Calculated properties

| Formula | System | Method | Remark | Transport cross section at 100 eV [Å²] | Transport cross section at 300 eV [Å²] | Transport cross section at 1000 eV [Å²] | Transport cross section at 3000 eV [Å²] |
|---|---|---|---|---|---|---|---|
| an isolated pair of neutral Rb and Xe atoms | lowest electronic state found, classical scattering by the repulsive part of the potential, by centre-of-mass energy | scalar-relativistic ωB97M-V | not checked against measurements | 6.22 | 3.61 | 1.89 | 0.991 |
| neutral P atom interacting with a neutral Lu atom in vacuum | lowest electronic state found, classical scattering, repulsive part of the potential, vs. center-of-mass energy | scalar-relativistic Hartree-Fock | not checked against measurements | 4.04 | 2.45 | 1.26 | 0.645 |